formula; symmetry; system; method; remark; work function [eV]
YZn3; -; (001) film, about 10 Å thick, with Cd for the outermost Zn; HSE06; -; 3.09
CuAsSe2; Pnma; freestanding sheet, 2-layer; rVV10; -; 4.71
L12 Ni3Ge; Pm-3m; (311) slab, 6.4 Å thin film; BEEF-vdW; -; 4.85
MgIrAgIn; F-43m; (110) slab, 6.8 Å thin film; LDA; -; 4.63
ScPdCuSn; F-43m; (110) slab, 9.1 Å thin film; PBEsol; -; 4.16
W5Ir4Ni; P4/mmm; (110) slab, 7.7 Å thin film; r2SCAN+rVV10; -; 4.89
NiCu2Al; R3m; (11-20) slab, 7.9 Å thin film; r2SCAN; -; 4.26
Mg2ZrTi; P4mm; (110) surface, 10.5 Å film; SCAN+rVV10; -; 3.61
W2Co3Pt4; C2/m; (100) slab, 12.1 Å thin film; HSE06; doubtful; 4.18
NiAu5In4; C2/m; (010) slab, 8.0 Å thin film; HISS; -; 4.38
AgAl6; R-3m; (11-20) slab, 5.7 Å thin film; r2SCAN; -; 4.23
Mg2La3Pt2AuIn; Amm2; (010) slab, 6.6 Å thin film; r2SCAN; -; 2.76
Ti2MoSb; P4/mmm; (110) slab, 9.6 Å thin film; HSE06; -; 4.26
Ag9Cu; P4/mmm; (101) slab, 8.5 Å thin film; r2SCAN; -; 4.16
PtAuAgZn; P4mm; (110) slab, 4.1 Å thin film; HSE06; -; 4.66
CaIrGaAl; R3m; (11-20) slab, 17.1 Å thin film; PBEsol; -; 4.09
Sc3Zr; P4/mmm; (110) slab, 11.3 Å thin film; vdW-DF2; -; 3.41
Mn2Ga2Sn; P-3m1; (0001) slab, 14.9 Å thin film; vdW-DF-C09; -; 4.51
La8PdSn2; -; thin film exposing the (001) face, ~13 Å thick, indexed on the ordered crystal's axes; rMS-RPBEl; -; 2.80
WRu5Al4; P4/mmm; (101) slab, 11.7 Å thin film; mBEEF; -; 4.06
TiVCrMn; P4mm; (110) slab, 4.1 Å thin film; HSE06; -; 4.22
TiRh2; Pnma; (100) slab, 10.5 Å thin film; r2SCAN+SOC; -; 4.17
La3RhAl3Ge2; P-62m; (10-10) surface, 6.2 Å film; r2SCAN; -; 2.92
LaYO2Te; I4mm; (100) surface, 6.0 Å film; r2SCAN+rVV10; -; 3.40
Ta5W4Pt; P4/mmm; (101) slab, 12.7 Å thin film; r2SCAN; -; 3.94
TiNb; -; (110) film, about 10 Å thick, with Al for the outermost Nb; HSE06; -; 4.14
LaIr2Ge2; P4/nmm; (100) slab, 8.5 Å thin film; PBEsol; -; 4.08
Y6C2N; C2/m; (010) slab, 5.3 Å thin film; BEEF-vdW; -; 3.09
Ca5Pd2; C2/c; (001) slab, 7.6 Å thin film; r2SCAN+D3(BJ)-ATM; -; 2.87
NbRh; P2_1/m; (010) slab, 11.4 Å thin film; HSE06; -; 4.46
Mo2Zn; -; (10-10) film, about 12 Å thick ({211} on the underlying cubic axes), with Al for the outermost Mo; r2SCAN; -; 4.64
Pt8PdAl2; C2/m; (001) slab, 11.9 Å thin film; optB88-vdW; -; 5.03